Task: estimate the r2SCAN ΔSCF result for the complex formed by an Al atom occupying a Ga lattice site and a missing Ga atom in InGaZnO4 in #10 (Ga and Zn ordered in rows, charge -3, atom: Ga with 5 O at 1.87 to 2.02 Å, 3.0 Å from the defect) (remark: such values missed their lab check, which had only other elements).
Answer: EB(Ga 2p) − EB(Ga 2p, perfect crystal) -1.38 eV, initial-state contribution to the Ga 2p core-level shift relative to the perfect crystal -1.38 eV and ΔEB(Ga 2p) due to final-state effects (vs. the pristine host) 0.00 eV